Crystal & System & Functional & Remark & Result \\
\hline
O$_{2}$ on clean amorphous Al$_{2}$O$_{3}$ & coverage 0.90 × 10¹⁴ cm⁻², molecular state & HSE06-D3//r²SCAN+rVV10 & not checked against measurements; one small patch, and a learned potential made the glass & adsorption energy (negative if bound) -0.15 eV \\
HNMe2 adsorbed on AlN(0001), with three F for every four top Al atoms & coverage 1.00 × 10¹⁴ cm⁻², molecular state & ωB97M-V//r²SCAN+rVV10 & not checked against measurements; the slab has an unscreened polarization field; a bond of the surface opens & adsorption energy (negative if bound) -2.51 eV \\
Mo(PF$_{3}$)$_{6}$ adsorbed on the I-precovered (3.6 nm⁻²), Si-terminated (112) surface of tetragonal MoSi$_{2}$ & supercell area of 1.65 nm² & optB88-vdW//rev-vdW-DF2 & the same calculation in rev-vdW-DF2 missed its lab check on clean surfaces & adsorption energy E$_{ads}$ (negative = bound) -0.92 eV; ΔE$_{ads}$ relative to the clean surface (positive = weaker adsorption) -0.18 eV \\
Ru(Me-amd)2(CO)2 adsorbed on Ru(0001) & Me-amd: N,N'-dimethylacetamidinate & RPBE//rev-vdW-DF2 & the same calculation in rev-vdW-DF2 missed its lab check & adsorption energy E$_{ads}$ (negative = bound) -0.78 eV \\
H$_{2}$O adsorbed on a (111) rhodium surface already carrying 1.9 acetylacetonate groups per square nanometer & 1.57 nm² cell, acac: acetylacetonate & optB88-vdW//rev-vdW-DF2 & the same calculation in rev-vdW-DF2 missed its lab check on clean surfaces & adsorption energy E$_{ads}$ (negative = bound) -0.84 eV \\
HCHO adsorbed on Mo(110) with a precoverage of 4.5 N(CH$_{3}$)$_{2}$ nm⁻² & supercell area of 1.12 nm² & optB88-vdW//rev-vdW-DF2 & the same calculation in rev-vdW-DF2 missed its lab check on clean surfaces; the layer rearranges into a higher form than its reference, and a lower one may exist & adsorption energy E$_{ads}$ (negative = bound) -1.94 eV; ΔE$_{ads}$ relative to the clean surface (positive = weaker adsorption) 0.39 eV \\
RuCl4 adsorbed on Ru/Si-terminated CsCl-type RuSi(110) precovered with 14.4 Si per nm² & 0.97 nm² cell & r²SCAN+rVV10//rev-vdW-DF2 & the same calculation in rev-vdW-DF2 missed its lab check on clean surfaces; may be bound too weakly, as this method favours another spin & adsorption energy E$_{ads}$ (negative = bound) -4.16 eV; ΔE$_{ads}$ relative to the clean surface (positive = weaker adsorption) 0.44 eV \\
Al(CH3)2Cl adsorbed on Al/Sc-terminated Al3Sc(111) precovered with 5.2 I per nm² & 1.16 nm² cell & rev-vdW-DF2 & this method missed its lab check on clean surfaces; the layer rearranges into a higher form than its reference, and a lower one may exist & adsorption energy E$_{ads}$ (negative = bound) -0.88 eV \\
ZrCl$_{4}$ on clean amorphous HfO$_{2}$ & coverage 0.84 × 10¹⁴ cm⁻², molecular state & RPBE-D3//r²SCAN+rVV10 & not checked against measurements; partly dissociated, with a bond stretched by over 18%; one small patch, and a learned potential made the glass; at best metastable, as a reacted form is lower in r2SCAN+rVV10 & adsorption energy (negative if bound) -2.87 eV \\
SiI$_{2}$* on Si-terminated HfSi(210) (cell axes b < c < a) & - & RPBE//rev-vdW-DF2 & the same calculation in rev-vdW-DF2 missed its lab check & adsorption energy E$_{ads}$ (negative = bound) -2.14 eV; energy of formation from HI(g), SiH$_{4}$(g) and H$_{2}$(g) -2.17 eV \\
aniline adsorbed on GaN(0001), with H on three in four of the top Ga atoms & coverage 0.95 × 10¹⁴ cm⁻², molecular state & r²SCAN+rVV10 & not checked against measurements; the slab has an unscreened polarization field; a bond of the surface opens & adsorption energy (negative if bound) -1.91 eV \\
N$_{2}$H$_{4}$(ad) on an Ir(211) slab preloaded with 1.6 C5H4Et groups per nm² & supercell area of 1.82 nm² & r²SCAN+rVV10//rev-vdW-DF2 & the same calculation in rev-vdW-DF2 missed its lab check on clean surfaces & adsorption energy E$_{ads}$ (negative = bound) -1.88 eV \\